{"compound": "trigonal Mo2S7SeSn2", "space_group": "P3m1", "method": "LDA", "DOS within ~0.4 eV of EF [states/eV per atom]": 0.206}
{"compound": "rhombohedral CGe3", "space_group": "R3m", "system": "phosphorus replacing germanium (site 9 of 12), doped with 8.33% phosphorus", "method": "GGA-PBEsol", "DOS within ~0.4 eV of EF [states/eV per atom]": 0.178}